Crystal; Symmetry; Method; Result
KFe(CO)₃(CN)₃; R3̄, no. 148; r²SCAN+rVV10; "layer thickness between outermost nuclei 10.12 Å; layer strain when freed 0.0 %; layer spacing in the crystal 12.26 Å; shortest contact between layers 3.12 Å"
Ba₂PdIn; R3m, no. 160; r²SCAN+rVV10; "layer thickness between outermost nuclei 4.14 Å; layer strain when freed 0.6 %; layer spacing in the crystal 8.26 Å; shortest contact between layers 4.85 Å"
PtTiF₆; C2/m, no. 12; r²SCAN+rVV10; "layer thickness between outermost nuclei 2.90 Å; layer spacing in the crystal 4.13 Å; shortest contact between layers 2.81 Å"
CuNb₄C₂S₄; P3m1, no. 156; r²SCAN+rVV10; "layer thickness between outermost nuclei 14.65 Å; layer strain when freed 0.0 %; layer spacing in the crystal 17.66 Å; shortest contact between layers 3.57 Å"
scandium bromide; R3̄, no. 148; r²SCAN+rVV10; "layer thickness between outermost nuclei 3.05 Å; layer strain when freed 0.3 %; layer spacing in the crystal 6.24 Å; shortest contact between layers 3.86 Å"
ZrS3; P21/m; r²SCAN+rVV10; "layer thickness between outermost nuclei 5.91 Å; layer strain when freed 0.0 %; layer spacing in the crystal 8.94 Å; shortest contact between layers 3.63 Å"
Mg2ZnCl6; P-31m; r²SCAN+rVV10; "layer thickness between outermost nuclei 2.74 Å; layer strain when freed 0.0 %; layer spacing in the crystal 5.83 Å; shortest contact between layers 3.71 Å"
barium hexafluoroarsenate; P1, no. 1; r²SCAN+rVV10; "layer thickness between outermost nuclei 7.52 Å; layer spacing in the crystal 9.14 Å; shortest contact between layers 2.80 Å"
CaFeC; P4/nmm, no. 129; r²SCAN+rVV10; "layer thickness between outermost nuclei 4.75 Å; layer strain when freed -2.6 %; layer spacing in the crystal 8.04 Å; shortest contact between layers 4.12 Å"
FeVTe₄; Pmn2₁, no. 31; r²SCAN+rVV10; "layer thickness between outermost nuclei 3.74 Å; layer strain when freed -1.5 %; layer spacing in the crystal 6.52 Å; shortest contact between layers 3.75 Å"
LaB; Cmcm, no. 63; r²SCAN+rVV10; "layer thickness between outermost nuclei 3.49 Å; layer spacing in the crystal 7.38 Å; shortest contact between layers 4.54 Å"
Ba8PdPt3; R-3m; r²SCAN+rVV10; "layer thickness between outermost nuclei 3.31 Å; layer strain when freed 0.0 %; layer spacing in the crystal 7.41 Å; shortest contact between layers 4.82 Å"
NpSeBr; Pmmn; r²SCAN+rVV10; "layer thickness between outermost nuclei 6.39 Å; layer spacing in the crystal 7.82 Å; shortest contact between layers 3.87 Å"
C₉H₁₀NO₉Sm; P1̄, no. 2; r²SCAN+rVV10; "layer thickness between outermost nuclei 14.79 Å; layer spacing in the crystal 9.79 Å; shortest contact between layers 1.75 Å"
PtCrTe4; P2/m; r²SCAN+rVV10; "layer thickness between outermost nuclei 3.21 Å; layer spacing in the crystal 5.60 Å; shortest contact between layers 3.57 Å"
C₁₄H₇NaO₈; P1̄, no. 2; r²SCAN+rVV10; "layer thickness between outermost nuclei 7.66 Å; layer spacing in the crystal 6.92 Å; shortest contact between layers 2.18 Å"